DFT results

With PBEsol on HSE06 geometries, we obtain for the N-W pair (NO–WHf) in ordered Hf$_{0.5}$Zr$_{0.5}$O$_2$ (Pc, #7) (polar orthorhombic phase, Hf and Zr in alternate (001) planes, charge -1, spin 1, on the O site with 2 Hf and 2 Zr at a mean 2.19 Å, about C1 symmetry, nucleus: Hf with 7 O at 2.05 to 2.27 Å, 3.53 Å from the atom with the most spin) a local spin population from Voronoi analysis of 0.006 electrons.